When trigonal Pd2Pt3Ag in P-3m1 is calculated with r2SCAN, the magnitude of the spin contribution to the palladium magnetic moment in the presence of SOC is 0.00 μB, the magnitude of the spin contribution to the platinum magnetic moment in the presence of SOC is 0.00 μB and the total m_s (with SOC) is 0.00 μB per formula unit.
When tetragonal Zr4CoZn in P4/mcc is calculated with r2SCAN, the enthalpy of formation is -0.17 eV atom⁻¹.
When monoclinic barium iodate (Ba(IO3)2) in C2/c is calculated with HSE06, the calculated band-gap energy is 5.03 eV.
We ran r2SCAN on the 99Ru Mössbauer resonance in triclinic Sr6La4Zn3Ru2O20 in P1 and found that its mean isomer shift δ with respect to metallic ruthenium is 0.07 mm/s.